the gas-phase dissociation W(PH3) → W + PH3
functional: B2GP-PLYP-D3(BJ)//ωB97X-D3(BJ)
remark: not checked against measurements; includes a large, rough spin-orbit shift; a ground state's spin is unsure; the neutral has a lower form
BDE(0 K): 1.06 eV

SiCl2 + PH3 dissociation channel of the isolated SiCl2(PH3) molecule
functional: ωB97M-V//ωB97X-D3(BJ)
remark: not checked against measurements
BDE(0 K): 0.25 eV

gas-phase dissociation MgH(NEtMe) → MgH + NEtMe
functional: CCSD(T)//ωB97X-D3(BJ)
remark: not checked against measurements
BDE(0 K): 3.09 eV

Br atom loss from gaseous AsClBr2 to form AsClBr
functional: ωB97M-V//ωB97X-D3(BJ)
remark: not checked against measurements
BDE(0 K): 2.46 eV

gas-phase dissociation GaHEt2 → GaEt2 + H
functional: ωB97M-V//ωB97X-D3(BJ)
remark: not checked against measurements
BDE(0 K): 3.40 eV

gas-phase dissociation GaMe2(OCH2CF3) → GaMe(OCH2CF3) + CH3
functional: r2SCAN-D4//ωB97X-D3(BJ)
remark: not checked against measurements
BDE(0 K): 2.96 eV

gas-phase dissociation SbEt2 → SbEt + C2H5
functional: ωB97M-V//ωB97X-D3(BJ)
remark: not checked against measurements
BDE(0 K): 2.13 eV

H atom loss from gaseous PH2 to form PH
functional: PBE0-D3(BJ)//ωB97X-D3(BJ)
remark: not checked against measurements
BDE(0 K): 3.20 eV

gas-phase dissociation HfMeCl → HfCl + CH3
functional: B2GP-PLYP-D3(BJ)//ωB97X-D3(BJ)
remark: not checked against measurements; spin-contaminated
BDE(0 K): 3.06 eV

Cl atom loss from gaseous WCl2Br to form WClBr
functional: r2SCAN-D4//ωB97X-D3(BJ)
remark: not checked against measurements; a ground state's spin is unsure
BDE(0 K): 4.51 eV

the gas-phase dissociation TiCl2(OEt) → TiCl2 + OEt
functional: r2SCAN-D4//ωB97X-D3(BJ)
remark: not checked against measurements; a structure keeps a stray imaginary mode
BDE(0 K): 4.56 eV

gas-phase dissociation SeMe(vinyl) → SeMe + C2H3
functional: PBE0-D3(BJ)//ωB97X-D3(BJ)
remark: not checked against measurements
BDE(0 K): 3.11 eV

MgBr + NH2 dissociation channel of the isolated MgBr(NH2) molecule
functional: B2GP-PLYP-D3(BJ)//ωB97X-D3(BJ)
remark: not checked against measurements
BDE(0 K): 3.46 eV

AlH + AsH3 dissociation channel of the isolated AlH(AsH3) molecule
functional: B2GP-PLYP-D3(BJ)//ωB97X-D3(BJ)
remark: not checked against measurements; the neutral has a lower form
BDE(0 K): 0.20 eV

gas-phase dissociation Hf(OMe)4(CO) → Hf(OMe)3(CO) + OCH3
functional: r2SCAN-D4//ωB97X-D3(BJ)
remark: not checked against measurements
BDE(0 K): 4.03 eV

the gas-phase dissociation AlCl2(NH3) → AlCl2 + NH3
functional: B2GP-PLYP-D3(BJ)//ωB97X-D3(BJ)
remark: not checked against measurements
BDE(0 K): 1.15 eV